{"formula": "Ag2NiS4V", "sg": "P-42m", "xc": "DFT (r2SCAN)", "splitting between the top valence band and the next same-spin band [eV]": 0.17}
{"formula": "LiNPaS", "sg": "R-3m", "xc": "DFT (r2SCAN)", "splitting between the top valence band and the next same-spin band [eV]": 2.14}
{"formula": "Rb2RhSe2", "sg": "Immm", "xc": "r2SCAN+rVV10", "splitting between the top valence band and the next same-spin band [eV]": 0.02}
{"formula": "MgMnS8Sc4", "sg": "R3m", "xc": "DFT (r2SCAN)", "splitting between the top valence band and the next same-spin band [eV]": 0.00}
{"formula": "BaH8Mg2Mn", "sg": "P-3m1", "xc": "DFT (r2SCAN)", "splitting between the top valence band and the next same-spin band [eV]": 0.06}
{"formula": "thulium orthochromite", "sg": "Pnma", "xc": "r2SCAN+U", "splitting between the top valence band and the next same-spin band [eV]": 0.00}
{"formula": "Br12PdY7", "sg": "R-3", "xc": "r2SCAN+rVV10", "splitting between the top valence band and the next same-spin band [eV]": 0.08}
{"formula": "BaSrYWO6", "sg": "P-1", "xc": "r2SCAN+U", "splitting between the top valence band and the next same-spin band [eV]": 0.00}